Calculated properties

Ca4Au2AsP in P2/m
functional: PET-OMat-S (machine-learned potential)
formation energy from the elements: -0.93 eV/atom